DFT results

crystal & symmetry & case & theory & remark & ΔE$_{sub}$ [eV] \\
\hline
Sn$_2$AgAs$_3$ & Cc & substitutional In on the Sn site ($\mathrm{In_{Sn}}$) (site 2 of 2), 1 in 12 & optB88-vdW & doubtful: it includes the strain energy of another functional's geometry & -0.1 \\
CdSiP$_2$ & I-42d & substitutional Ni on the Cd site ($\mathrm{Ni_{Cd}}$), 1 in 10 & r2SCAN & - & 1.0 \\